Computed values

transition-state theory on rev-vdW-DF2//r2SCAN+rVV10 run on a-SiO2 with a surface OH coverage of 4.1 per nm², reaction O-[C5H13O2Si]* + HfCp(NMe2)3 → O-Hf(C5H5)(NMe2)2* + [C5H13O2Si]NMe2 (HfCp(NMe2)3 = (cyclopentadienyl)tris(dimethylamido)hafnium) at a full inhibitor layer of trimethoxy(propyl)silane (bound by Si(nPr)(OMe)3 + H* → SiC5H13O2* + CH4O; 2.8 per nm²), less one molecule per cell,, 1.45 nm² cell, gas at 10 Pa (remark: not checked against measurements; an unconfirmed saddle; one patch of a glass that a learned potential made; the separated products may be too high; the slab has a lower form; with estimated vibrations) finished: log10(r_net / s⁻¹) per site at 150 °C, competing reactions neglected = -28.8, log10(r_net / s⁻¹) per site at 250 °C, competing reactions neglected = -24.3, log10(r_net / s⁻¹) per site at 350 °C, competing reactions neglected = -21.2
transition-state theory on optB88-vdW//r2SCAN+rVV10 run on clean Ru(0001), reaction Ru(EtCp)(NC4H4) → C11H12NRu* + H* (by C-H scission; Ru(EtCp)(NC4H4) = (ethylcyclopentadienyl)(pyrrolyl)ruthenium) at a full inhibitor layer of acetylacetone (enol) (bound by Hacac → C5H7O2* + ½ H2; 2.5 per nm²), 1.57 nm² cell, gas at 10 Pa (remark: not checked against measurements; a spectator ligand has slipped on or left its metal; an unconfirmed saddle; assumes that the H is carried off; other bonds change too; the inhibitors move aside, over an unknown barrier; the top may be a constrained point on the way into the layer; with estimated vibrations) finished: log10(r_net / s⁻¹) per site at 150 °C, competing reactions neglected = -12.1, log10(r_net / s⁻¹) per site at 250 °C, competing reactions neglected = -10.1, log10(r_net / s⁻¹) per site at 350 °C, competing reactions neglected = -8.7